According to DD-PBE0 on HSE06 geometries, P substituting for N (P_N) in 2H-AlN (charge +3, spin 1/2, about C1 symmetry, nucleus: Al with 3 N at 1.82 to 1.87 Å and 1 P at 2.22 Å, 2.22 Å from the atom with the most spin) (remark: a lower, rearranged state exists; the isotropic part lacks core polarization) has a ²⁷Al isotropic hyperfine coupling constant of -13.8 MHz and a ²⁷Al anisotropic hyperfine constant b (A∥ = a + 2b) of -0.18 MHz.

According to r2SCAN with HSE06 band edges, C substituting for Ga (C_Ga) in zinc-blende GaAs in F4̄3m (remark: spin-orbit coupling matters here, and is left out; this method missed its lab check) has a (0/+1) charge transition level above the VBM of 0.91 eV, a (0/+1) charge transition level below the CBM of 0.45 eV, a (-1/0) charge transition level above the VBM of 1.24 eV and a (-1/0) charge transition level below the CBM of 0.12 eV. When GaAs (F-43m) is measured, the defect level below the conduction band is 5.913 meV (for C, donor, Ga site, low temperature), the defect level below the conduction band is 6 meV (for C, donor) and the defect level above the valence band is 26.7 meV (for C, acceptor). When GaAs (cubic, F-43m) is measured, the defect level above the valence band is 26 meV (for C, 298 K, acceptor).